- LaV3O9 (space group P2_1/m), (111) facet: r2SCAN energy of adsorption Ead of H bound to an anion -0.59 eV
- MgAs2O6 (space group P-31m), (10-12) facet, on: anion: r2SCAN energy of adsorption Ead of H bound to an anion -0.33 eV
- Bi14WO24 (space group P1), (-111) facet: r2SCAN energy of adsorption Ead of H bound to an anion 0.44 eV
- orthorhombic CaVO3, (120) facet, on: anion, u: V 2: r2SCAN+U with 2 eV on V energy of adsorption Ead of H bound to an anion -0.90 eV
- La2ZnNiO6 (space group R-3), (10-14) facet: r2SCAN+U energy of adsorption Ead of H bound to an anion -2.56 eV
- GaV3O9 (space group C2/c), (100) facet: r2SCAN energy of adsorption Ead of H bound to an anion -0.61 eV
- Fe2Ge3O8 (space group C2/m), (100) facet: r2SCAN+U energy of adsorption Ead of H bound to an anion 1.34 eV
- Ni2Mo3O8 (space group P6_3mc), (11-20) facet: r2SCAN+U energy of adsorption Ead of H bound to an anion -0.78 eV
- Mg4Mo2O9 (space group C2/c), (112) facet: r2SCAN+U energy of adsorption Ead of H bound to an anion -0.46 eV
- Ba2NiWO6 (space group Fm-3m), (111) surface, on: anion, u: Ni 5: r2SCAN+U with 5 eV on Ni energy of adsorption Ead of H bound to an anion -0.43 eV
- Ti2TaO6 (space group C2/m), (021) facet: r2SCAN+U energy of adsorption Ead of H bound to an anion 0.02 eV
- K3VO4 (space group I-42m), (101) facet: r2SCAN energy of adsorption Ead of H bound to an anion 0.83 eV
- NaFeW2O8 (space group P2/c), (010) facet, on: anion, u: Fe 4: r2SCAN+U with 4 eV on Fe energy of adsorption Ead of H bound to an anion -0.90 eV
- PdCrTiO6 (space group P4_2nm), (110) facet: r2SCAN+U energy of adsorption Ead of H bound to an anion -2.07 eV
- cubic ZrV2O7 (space group Pa-3), (100) facet, on: anion, u: V 3: r2SCAN+U with 3 eV on V energy of adsorption Ead of H bound to an anion -0.79 eV
- Y2Mo4O15 (space group P21/c), (011) surface, on: anion: r2SCAN+U energy of adsorption Ead of H bound to an anion -0.35 eV